{"formula": "monoclinic K₃InF₇", "sg": "Cm", "xc": "HSE06", "calculated VBM–CBM gap [eV]": 3.41}
{"formula": "orthorhombic Y₂Pt₄Zn₅", "sg": "Fmmm", "xc": "r2SCAN", "ε_1 at 633 nm": -5.3, "imaginary part of the dielectric constant at a wavelength of 633 nm": 16}
{"formula": "Tl2InSbBr6", "sg": "R3", "xc": "HSE06", "calculated VBM–CBM gap [eV]": 2.33}
{"formula": "rhombohedral Sc₂Zr₃", "sg": "R3̄m", "xc": "r2SCAN", "principal EFG component V_zz at the Sc site [×10²¹ V/m²]": -2.15, "asymmetry parameter η of the Sc EFG tensor": 0.00, "Sc quadrupolar coupling constant C_Q (absolute value) [MHz]": 11.4, "max. NQR freq. (Sc) [MHz]": 2.45}
{"formula": "Y4Co4Al", "sg": "C2/m", "xc": "r2SCAN", "B_0 [GPa]": 76}
{"formula": "Cu5ScS4", "sg": "Immm", "xc": "r2SCAN", "K [GPa]": 96.8}
{"formula": "rhombohedral BaGeF₆ (barium hexafluorogermanate)", "sg": "R3̄", "xc": "r2SCAN", "ΔE_hull [meV per atom]": 0.0, "energy of cohesion [eV per atom]": 4.77, "mass density [g cm⁻³]": 4.93, "experimental value": "BaGeF6 (R-3m): density = 4.56 g/cm³"}
{"formula": "tetragonal CoPd₄Al₅", "sg": "P4/mmm", "xc": "r2SCAN", "enthalpy of formation [eV per atom]": -0.81}
{"formula": "hexagonal BaCdOSe", "sg": "P6₃mc", "xc": "r²SCAN+rVV10 shifted to the HSE06 gap", "static index of refraction (electronic only)": 2.21, "high-frequency relative permittivity": 4.88, "RI at 589 nm": 2.34, "Δn(λ → ∞)": 0.153, "double refraction for 589 nm light": 0.213, "photon energy hν at the 1 per micron onset of direct absorption [eV]": 2.68}
{"formula": "monoclinic Mg₂PtSi₂", "sg": "C2/m", "xc": "r2SCAN", "density of states at the Fermi level [per eV per atom]": 0.25}
{"formula": "tetragonal Sr₅SnSi₂", "sg": "I4/mcm", "xc": "r2SCAN", "remark": "metallic, and in good metals electrons carry most of the heat", "Pugh's ductility index (B/G)": 1.34, "longitudinal acoustic velocity [km/s]": 4.22, "transverse elastic wave velocity v_t [km/s]": 2.58, "average acoustic velocity [km/s]": 2.85, "Debye temperature (Θ_D) [K]": 262, "minimum lattice thermal conductivity [W m-1 K-1]": 0.50}
{"formula": "Y5Ru4Ag", "sg": "P4/mmm", "xc": "r2SCAN", "ε_1 at 633 nm": -1.1, "imaginary part of the dielectric constant at a wavelength of 633 nm": 12}